First-principles data

According to DFT (PBEsol), Zn2Au2LaMg (C2/m) (remark: doubtful: it relaxed to a cell whose proportions differ from the given one's by over 8%; without LO-TO splitting) has a top optical phonon of 216 cm⁻¹.